Computed values

At the PBE+D3(BJ) level, SbNbH8 (C2/m, #12) shows a first-shell ⟨d⟩ at the H site of 1.710 Å.